DFT results

At the r2SCAN level, the Pd2Sr2Sb (11-1) surface (C2/c) shows a surface formation energy of 0.78 J m-2. According to HSE06, Re3K2S6 (C2/c) (carriers: electrons) has a smallest HSE06 direct gap between the first and second conduction bands near the band edge (up to 5 eV) of 0.00 eV. At the r2SCAN level, Nb3ZrP4 (Pm-3m) (treated as non-magnetic) shows a computed energy band gap of 0.00 eV. According to r2SCAN, Bi16Gd15LaO48 (R3) (remark: the magnetic order is undecided) has a magnetization M of 0.09 μ_B/atom. At the r2SCAN, against HSE06's band edges level, Zn at an interstitial site (Zn_i) in thoreaulite (Ta2SnO6) shows a depth of the defect's deepest level from the nearer band edge of 0.49 eV. At the r2SCAN level, LiIr3 (Imm2) shows a shear elastic modulus of 126 GPa and an E-modulus of 325 GPa. At the r2SCAN+U level, V4SrK2O12 (P4/nbm) shows a shear elastic modulus of 24 GPa and an E-modulus of 62 GPa. At the the study of doping limits (r2SCAN, against HSE06's band edges) level, BaLi2SiTe4 (I-42m) shows a depth of the n-type pinning level below the bottom of the conduction band of 0.167 eV and an EF − EV at the p-type doping limit of -0.24 eV. According to r2SCAN, Hf4C3P (R-3m) has a bulk modulus of 214 GPa. At the r2SCAN level, Dy3CoO6 (Cmc21) shows a shear elastic modulus of 61 GPa and an E-modulus of 160 GPa. According to r2SCAN, CuPt-ordered AlGaAs2 has a density of 4.49 g/cc, an energy above the lowest-energy combination of other phases of 3 meV per atom and an E_coh of 3.57 eV per atom. According to r2SCAN, CdZnTe2 (P-4m2) has a shear elastic modulus of 18 GPa and an E-modulus of 49 GPa. At the HSE06 level, GaAgP2S6 (C2) shows a computed energy band gap of 2.01 eV. According to vdW-DF-cx, MoTaTe4 (Pmn21) has a formation energy per atom of -0.31 eV per atom. At the r2SCAN level, the (001) surface of Sc2Mg2Ru (I4/mmm) shows a work function of 3.25 eV. At the PBEsol level, ZrYSb (I4/mmm) shows a volume per atom of 24.4 Å³/atom.